Calculations on a (110) slab of cubic sodium sulfide (7.0 Å thick film) with GGA-PBE yield a surface energy of 0.40 J/m².